Computed values

r²SCAN ΔSCF gives an N atom (bonded to 5 Ti at 2.08 to 2.13 Å; 3.2 Å from the defect's centre; in the electrode's outer plane) at Cl on O's site (2.3 Å into the amorphous HfO2 from the electrode's outer plane) in a stack of amorphous HfO2 between TiN(001) electrodes with 5.2 more O per nm² (remark: atoms' shifts narrowly missed their lab check; one small model of the interface; the stack has a lower, rebuilt form) a core-level N 1s binding energy (from the Fermi level, calibrated to one measured line) of 396.63 eV and a core-level N 1s binding-energy shift (relative to the mean line inside the electrode without the defect) of -0.66 eV. r²SCAN ΔSCF on r²SCAN+rVV10 geometries gives an N atom (in C4H15HfN2O3Si; bonded to 2 C, Si and Hf) of the adsorbed product of the step Hf-O-H* + SiH(NMe2)3 → Hf-O-SiH(NMe2)2* + HNMe2 (earlier: HfCl4 binds at O-H and loses Cl as HCl, then H2O replaces the grafted group's Cl with OH, releasing HCl (three times)) on low-cristobalite SiO2 (101) facet terminated by single silanols at 4.9/nm² (coverage 0.61 × 10¹⁴ cm⁻²) (remark: its lab check passed, but had no case like this; the product may have lower forms) a core-level N 1s binding energy (from the vacuum level of the adsorbate-free surface, calibrated to one measured line) of 404.84 eV. r²SCAN ΔSCF on r²SCAN+rVV10 geometries gives an N atom (in C8H25MoN4; bonded to 2 C and Mo; N-C 1.45 Å, N-Mo 1.97 Å; one of 2 alike) of reacted Mo(NMe2)4 (turned into C8H25MoN4 (with H from the slab, on Ru)) on H-covered Ru(0001) (θ = 1 ML, fcc sites) (coverage 0.99 × 10¹⁴ cm⁻²) (remark: its lab check passed, but had no case like this; other products may be lower) a core-level N 1s binding energy (from the Fermi level, calibrated to one measured line) of 398.25 eV. HSE06 ΔSCF on r²SCAN+rVV10 geometries gives a surface N atom (bonded to 2 Si, and to Al of the adsorbate; 0.4 Å below the adsorbate-free surface's top heavy atom; one of 3 alike) beside reacted AlMe2Cl (split into Al (on N), 2 × CH3 (on Si) and Cl (on Si)) on clean (0001) surface of β-Si3N4 (coverage 0.67 × 10¹⁴ cm⁻²) (remark: its lab check passed, but had no case like this; the surface is metastable, as it has a lower form; other products may be lower) a core-level N 1s binding energy (from the vacuum level of the adsorbate-free surface, calibrated to one measured line) of 402.56 eV and a core-level N 1s binding-energy shift (relative to the substrate's own line) of -0.10 eV. r²SCAN ΔSCF on r²SCAN+rVV10 geometries gives an N atom (bonded to 3 H, and to Al of the surface) of intact adsorbed NH3 on bare Al(111) (coverage 0.91 per nm²) (remark: its lab check passed, but had no case like this) a core-level N 1s binding energy (from the Fermi level, calibrated to one measured line) of 400.85 eV. r²SCAN ΔSCF on r²SCAN+rVV10 geometries predicts that an N atom (in C8H25HfN4; bonded to H, 2 C and Hf; donating an H bond to O) of reacted Hf(NMe2)4 (turned into C8H25HfN4 (with H from the slab, on Hf and O)) on hydroxylated monoclinic HfO2 (001) facet with 7.6 μ-OH groups per nm² (coverage 0.95 × 10¹⁴ cm⁻²) (remark: its lab check passed, but had no case like this; other products may be lower) has a core-level N 1s binding energy (from the vacuum level of the adsorbate-free surface, calibrated to one measured line) of 404.69 eV. r²SCAN ΔSCF on r²SCAN+rVV10 geometries gives an N atom (bonded to 2 C and Zr) of intact adsorbed ZrCp(NMe2)3 on bare Si(100) slab with p(2×2) dimer buckling (coverage 0.85 × 10¹⁴ cm⁻²) (remark: its lab check passed, but had no case like this; partly dissociated, with a bond stretched by over 18%) a core-level N 1s binding energy (from the vacuum level of the adsorbate-free surface, calibrated to one measured line) of 403.21 eV. RPBE ΔSCF on r²SCAN+rVV10 geometries predicts that an N atom (in C8H24N4Ta; bonded to 2 C and Ta; one of 3 alike) of reacted Ta(NMe2)5 (split into C8H24N4Ta (on Mo and O) and C2H6N (on Mo)) on O-covered Mo(110) (0.50 ML, threefold sites, 2×1) (coverage 0.89 × 10¹⁴ cm⁻²) (remark: its lab check passed, but had no case like this; other products may be lower; the hole is probably overscreened in this small cell) has a core-level N 1s binding energy (from the Fermi level, calibrated to one measured line) of 398.45 eV. PBEsol ΔSCF on r²SCAN+rVV10 geometries predicts that an N atom (in C6H18HfN3; bonded to 2 C and Hf; one of 3 alike) of the adsorbed product of the step O-H* + Hf(NMe2)4 → O-Hf(NMe2)3* + HNMe2 on O-terminated TiN(111) (1 ML of O on the sites of the next N layer, with H on one third of the O atoms) (coverage 1.08 × 10¹⁴ cm⁻²) (remark: its lab check passed, but had no case like this; an idealized termination; the product may have lower forms; the hole is probably overscreened in this small cell) has a core-level N 1s binding energy (from the Fermi level, calibrated to one measured line) of 398.80 eV and a core-level N 1s binding-energy shift (relative to the substrate's own line) of 1.37 eV. HSE06 ΔSCF on r²SCAN+rVV10 geometries gives an N atom (bonded to 2 C and Ti; accepting an H bond from O; one of 3 alike) of intact adsorbed Ti(NMe2)4 on amorphous InGaZnO4 with 6.9 OH groups/nm² (coverage 0.86 × 10¹⁴ cm⁻²) (remark: its lab check passed, but had no case like this; one small patch, and a learned potential made the glass; the surface is metastable, as it has a lower form) a core-level N 1s binding energy (from the vacuum level of the adsorbate-free surface, calibrated to one measured line) of 402.54 eV. PBEsol ΔSCF on r²SCAN+rVV10 geometries gives an N atom (bonded to 2 C and Zr, and to Ir of the surface; one of 2 alike) of intact adsorbed Zr(NMe2)4 on clean Ir(111) surface (coverage 0.98 × 10¹⁴ cm⁻²) (remark: its lab check passed, but had no case like this) a core-level N 1s binding energy (from the Fermi level, calibrated to one measured line) of 398.15 eV. r²SCAN ΔSCF on r²SCAN+rVV10 geometries predicts that an N atom (bonded to 2 C and Al; one of 3 alike) of gaseous tris(diethylamido)aluminium (Al(NEt2)3) (isolated, in vacuum) (remark: its lab check passed, but lacked some of these elements) has a core-level N 1s binding energy (from the vacuum level, calibrated to one measured line) of 403.00 eV, a core-level N 1s binding-energy shift (relative to N bonded to 3 H in gaseous NH3) of -2.52 eV, an initial-state part of the N 1s shift (relative to N bonded to 3 H in gaseous NH3) of -0.43 eV and a final-state (screening) part of the N 1s shift (relative to N bonded to 3 H in gaseous NH3) of -2.09 eV.